Calculations on wurtzite Al0.75Sc0.25N with Ga on 16.7% of the cation sites ((0001) film at -2% biaxial strain, one quasi-random Al28Sc12Ga8N48 cell) with r²SCAN+rVV10 (remark: not checked against measurements) yield an ε11^S (static, ⊥ c) of 9.11 and a static dielectric tensor component ε33 at fixed strain of 11.05.
Calculations on wurtzite-structure AlN containing 25 at.% magnesium and 12.5 at.% tantalum relative to total cations ((0001) film, biaxial strain ε = 0%, one quasi-random cation arrangement in an Al30Mg12Ta6N48 cell) with DFT-r2SCAN (remark: not checked against measurements) yield an ε11^S (static, ⊥ c) of 8.89 and a static dielectric tensor component ε33 at fixed strain of 11.18.
With DFT (LDA), we obtain for wurtzite-structure AlN containing 12.5 at.% calcium and 12.5 at.% titanium relative to total cations (fully relaxed, single Al36Ca6Ti6N48 SQS) an ε11^S (static, ⊥ c) of 10.08 and a static dielectric tensor component ε33 at fixed strain of 12.27.
Calculations on B4 Al0.75Sc0.25N with 8.33% As occupancy of the anion site (fully relaxed, single Al36Sc12N44As4 SQS) with r²SCAN+rVV10 yield an ε11^S (static, ⊥ c) of 10.40 and a static dielectric tensor component ε33 at fixed strain of 14.62.